First-principles data

Within PBEsol+DMFT, Br4Cl2RuTl2 (space group C2/m) (-2.25% biaxial strain in the (010) plane, other dimensions held) is found to have a largest long-lived d-shell local moment in the paramagnetic state of 1.678 μB and an instantaneous d-shell moment (maximum over sites) of 2.090 μB.
Within DFT-r2SCAN, Sc2TaNbO8 (space group P2) is found to have a ρ of 5.812 g cm⁻³, a nearest-neighbor distance averaged over all atoms of 1.951 Å, a unit-cell parameter a of 4.821 Å, a lattice constant b of 5.699 Å, a c-axis lattice parameter of 5.114 Å and a β (conventional cell) of 91.28 degrees.